Computed values

amorphous SiO2 with 4.1 OH per nm², band of the N-C stretch of CH2 bonded to C and N (mixed with the N-C stretch of CH3 bonded to N; one mode per cell) at the reacting site after the step (O)2Hf(NEtMe)2* + H2O → (O)2Hf(NEtMe)(OH)* + HNEtMe (earlier: Hf(NEtMe)4 binds at O-H and loses NEtMe as HNEtMe, then the grafted group loses NEtMe as HNEtMe to another O-H), 1.5 nm² cell | rev-vdW-DF2 (remark: not checked against measurements; one small patch, and a learned potential made the glass; the product may have lower forms) | IR intensity per cell with the field normal to the surface: 0.7 km/mol